DFT results

According to HSE06 (relaxed in HSE06), O_i in a melt-quenched a-InGaZnO4 model, dT/dt = -270 K/ps during the quench (at a site where it rests at charge 0 as a peroxide ion, with O bonded to Zn at 2.00 Å, In at 2.07 Å, Ga at 2.30 Å, and O bonded to Ga at 1.95 Å, In at 2.31 Å, In at 2.56 Å) (remark: a learned potential made the glass; not checked against measurements, and a related check on crystals missed; one site in one model; includes a lasting rearrangement of the glass) has an effective U parameter (correlation energy) of -0.58 eV.